Simulation summary

Q: What does r²SCAN give for Au4 Ca3 Ga7 (Immm)?
A: The magnetic moment is 0.00 μB per atom.

Task: estimate the PBEsol result for KTlLa4O4Te3 (Cmmm).
Answer: magnetic moment 0.00 μB per atom